Formula, Symmetry, System, Method, Remark, Result
Mo₂S₂SeTe, P3m1, "(0001) biaxial strain, ε = -1%", r²SCAN+D3(BJ), -, a 3.256 Å; cell parameter along the c axis 12.93 Å; volumetric mass density 6.472 g/cm^3; mean NN distance 2.475 Å; minimum first-shell distance around Te 2.697 Å; largest Te–ligand distance in the first coordination shell 2.697 Å
Co₇AgNi₂, P3m1, -, r2SCAN, -, E_form 0.11 eV atom⁻¹
NOBrF₄, I4cm, 1 GPa, rev-vdW-DF2, doubtful: two programs disagree under rev-vdW-DF2, hole effective mass m_h* harmonically averaged over directions 6.095 m₀
NbMoCu₃Al₃, Pmm2, "uniaxially strained by +2.4% along [001], zero transverse strain", r2SCAN, -, D(E) averaged from about 0.2 eV below to about 0.2 eV above E_F 0.548 states/eV per atom; total energy per atom referenced to zero strain 4.110 meV atom⁻¹; uniaxial tensile stress (negative in compression) 3.958 GPa
Fe₃PtNi₄, Pmmm, -, r2SCAN, -, calculated bandgap 0.00 eV
dhcp aluminum, P6₃/mmc, "(0001) biaxial strain, ε = +2.25%", PET-MAD-S 1.6 (machine-learned potential), -, minimum optical phonon frequency ω_min at the Γ point (imaginary modes negative) 90.64 cm-1
ZrTaAu8, Cmmm, -, HSE06, -, D(E) averaged from about 0.2 eV below to about 0.2 eV above E_F 0.400 states/eV per atom
Cs2AgGeBr5Cl, I4mm, -, HSE06, -, calculated bandgap 0.00 eV
AlGaPbBr₆, R3, "ε_[112̄0] = -0.5%, uniaxial", rev-vdW-DF2, -, hole effective mass m_h* harmonically averaged over directions 1.227 m₀; total energy per atom referenced to zero strain 0.064 meV atom⁻¹; uniaxial tensile stress (negative in compression) -0.074 GPa
SrPbZn₂O₂S₂, P3m1, "uniaxially strained by +2.4% along [112̄0], zero transverse strain", rev-vdW-DF2, -, median optical excitation energy 5.343 eV; total energy per atom referenced to zero strain 3.535 meV atom⁻¹; uniaxial tensile stress (negative in compression) 2.550 GPa
carbon diselenide, Pa3̄, -, WC, doubtful: it includes the strain energy of another functional's geometry, relative energy E_rel (reference: Pbcn structure) 0.450 meV atom⁻¹
ZrRuOsAl, F4̄3m, -, PBEsol, -, c44 93.99 GPa; Hill-averaged Poisson ratio 0.318; longitudinal sound velocity v_l (polycrystalline) 5.539 km/s; isotropic aggregate V_S 2.860 km/s; Debye temperature from elastic constants 384.6 K